{"compound": "NbGaCa₂O₆", "space_group": "R3", "system": "treated as non-magnetic", "method": "r2SCAN", "heat of formation [eV/atom]": -3.0}
{"compound": "HgYCsTe₃", "space_group": "Cmcm", "system": "gap: own, wavelength: 2000, thickness: 500", "method": "r²SCAN+rVV10", "birefringence (λ = 2000 nm)": 0.311}
{"compound": "Mg₂Cs₃F₇", "space_group": "I4/mmm", "method": "r2SCAN", "average volume per atom [Å³ per atom]": 17}
{"compound": "NbCuTl₂Te₄", "space_group": "C2", "method": "r²SCAN+rVV10", "magnetization M [μB/atom]": 0.0}
{"compound": "Al₄SiTe₄", "space_group": "I4̄", "method": "PBE", "electron band mass [m0]": 0.44}
{"compound": "TiBeCu₂S₄", "space_group": "P4̄2m", "system": "temperature: 300", "method": "Boltzmann equation in PET-MAD, on a structure that the potential relaxed and DFT didn't", "off-diagonal fraction κOD/κL at room temperature (phonon Boltzmann transport, MLFF) [%]": 3, "4-phonon scattering normalised by total scattering for heat-transporting modes at room temperature (phonon Boltzmann equation, MLFF) [%]": 7, "phonon mean free path at 50% cumulative lattice thermal conductivity at room temperature (BTE, machine-learning potential) [nm]": 57.7}
{"compound": "Mo₆NaSe₂S₆", "space_group": "R3̄", "method": "r2SCAN", "remark": "the magnetic order is undecided", "maximum atomic magnetic moment μ_max [Bohr magnetons]": 0.11, "saturation magnetization [T]": 0.05, "absolute spin polarisation at the Fermi level [%]": 24, "energy gain of the FM state over the most stable alternative spin configuration [meV per magnetic atom]": 2}
{"compound": "NbS₂Br₂", "space_group": "P1̄", "method": "r²SCAN+rVV10", "electron density-of-states effective mass [m0]": 2.95, "m*e along the lightest axis [m0]": 0.71, "effective electron mass mn* in the direction of largest mass [m0]": 14.3, "energy of the next band above the CBM at the same k-point, relative to the CBM [eV]": 0.63, "density of states effective mass of holes mdh [m0]": 5.02, "hole effective mass in the lightest direction [m0]": 1.34}
{"compound": "C15 Al₂Sc", "method": "PBEsol", "heat of formation [eV/atom]": -0.5, "lab value": "formation enthalpy = -141.6 kJ/mol, or -0.4892 eV/atom (reaction calorimetry)"}
{"compound": "ZnBeRh₂Mg₂", "space_group": "P4/mmm", "method": "r2SCAN", "magnetization M [μB/atom]": 0.0}
{"compound": "neodymium orthoantimonate", "space_group": "P2₁/c", "method": "r2SCAN", "shear modulus μ [GPa]": 38, "Young's modulus of elasticity [GPa]": 105}
{"compound": "KRb₂SiHS₃", "space_group": "Cm", "method": "LDA", "computed band gap [eV]": 2.7}